Simulation summary

Compound  Symmetry  System  Theory  Computed band gap [eV]
orthorhombic LaZn₂  Imma  under 4 GPa  PBE  0.0